Task: estimate the PBEsol on HSE06 geometries result for the complex formed by zinc replacing aluminum and an aluminum-site vacancy (Zn_Al–V_Al) in wurtzite AlN (charge 0, spin 1, about Cs symmetry, nucleus: Al with 4 N at 1.87 to 1.88 Å, 3.82 Å from the atom with the most spin, mean of 2 alike) (remark: the ground state is unsure; may be spin-contaminated).
Answer: ²⁷Al quadrupolar coupling constant 2.87 MHz and atomic spin population (Voronoi partitioning) 0.002 electrons